DFT results

At the DFT-r2SCAN level, Ru on Al's site in wurtzite AlN (P63mc) shows a distance from the Ru atom to its nearest neighbour, N (charge 0) of 2.03 Å, a displacement of the Ru atom from the lattice site (charge 0) of 0.24 Å, a distance from the Ru atom to its nearest neighbour, N (charge -2) of 2.15 Å, a displacement of the Ru atom from the lattice site (charge -2) of 0.29 Å, a distance from the Ru atom to its nearest neighbour, N (charge -3) of 2.06 Å and a displacement of the Ru atom from the lattice site (charge -3) of 0.55 Å.

According to DFT-HSE06, ruthenium in an interstitial position (Ru_i) in Ta3N5 (#63) has a distance from the Ru atom to its nearest neighbour, N (charge +5) of 2.09 Å, a distance from the Ru atom to its nearest neighbour, N (charge +4) of 2.13 Å, a distance from the Ru atom to its nearest neighbour, N (charge +2) of 2.07 Å, a distance from the Ru atom to its nearest neighbour, N (charge +1) of 2.15 Å and a distance from the Ru atom to its nearest neighbour, N (charge 0) of 2.14 Å.

At the DD-RSH-CAM level, ruthenium replacing gallium (Ru_Ga) in GaAl7N8 (#8) (chemically ordered alloy) shows a distance from the Ru atom to its nearest neighbour, N (charge +3) of 1.84 Å, a displacement of the Ru atom from the lattice site (charge +3) of 0.05 Å, a distance from the Ru atom to its nearest neighbour, N (charge +2) of 1.86 Å, a displacement of the Ru atom from the lattice site (charge +2) of 0.11 Å, a distance from the Ru atom to its nearest neighbour, N (charge +1) of 1.93 Å and a displacement of the Ru atom from the lattice site (charge +1) of 0.11 Å.

According to DFT-HSE06, ruthenium replacing yttrium (Ru_Y) in YAl3N4 (#8) (chemically ordered alloy) has a distance from the Ru atom to its nearest neighbour, N (charge +3) of 1.84 Å, a displacement of the Ru atom from the lattice site (charge +3) of 0.05 Å, a distance from the Ru atom to its nearest neighbour, N (charge +2) of 1.86 Å, a displacement of the Ru atom from the lattice site (charge +2) of 0.02 Å, a distance from the Ru atom to its nearest neighbour, N (charge +1) of 1.92 Å and a displacement of the Ru atom from the lattice site (charge +1) of 0.14 Å.

At the DFT-HSE06 level, ruthenium in an interstitial position (Ru_i) in sinoite (Si2ON2) shows a distance from the Ru atom to its nearest neighbour, N (charge +2) of 2.15 Å, a distance from the Ru atom to its nearest neighbour, N (charge +1) of 2.17 Å, a distance from the Ru atom to its nearest neighbour, O (charge 0) of 2.11 Å, a distance from the Ru atom to its nearest neighbour, N (charge -1) of 2.15 Å, a distance from the Ru atom to its nearest neighbour, N (charge -2) of 2.13 Å and a distance from the Ru atom to its nearest neighbour, N (charge -3) of 2.14 Å.

At the DFT-r2SCAN level, ruthenium replacing aluminum (Ru_Al) in InAl7N8 (#8) (atomically ordered alloy, substitution at the 4b Wyckoff site, 4 neighbouring N atoms, average site–N distance 1.90 Å) (remark: this charge state isn't settled) shows a distance from the Ru atom to its nearest neighbour, N (charge -1) of 2.10 Å and a displacement of the Ru atom from the lattice site (charge -1) of 0.18 Å.

At the DFT-HSE06 level, ruthenium replacing aluminum (Ru_Al) in ScAl7N8 (#8) (chemically ordered alloy, 2a site, 4 N neighbors, mean bond length 1.91 Å) shows a distance from the Ru atom to its nearest neighbour, N (charge +3) of 1.82 Å, a displacement of the Ru atom from the lattice site (charge +3) of 0.14 Å, a distance from the Ru atom to its nearest neighbour, N (charge +2) of 1.87 Å, a displacement of the Ru atom from the lattice site (charge +2) of 0.26 Å, a distance from the Ru atom to its nearest neighbour, N (charge +1) of 1.89 Å and a displacement of the Ru atom from the lattice site (charge +1) of 0.35 Å.